gaseous LaCl2(NHtBu), name: (tert-butylamido)dichlorolanthanum by ωB97X-D3(BJ) => minimum center–ligand bond length r(La–Cl) 2.620 Å, maximum centre-to-ligand La–Cl distance 2.640 Å, La-N internuclear distance 2.259 Å, angle between two La–Cl bonds 122 °, smallest Cl–La–N valence angle 111 °, largest Cl–La–N bond angle 123 °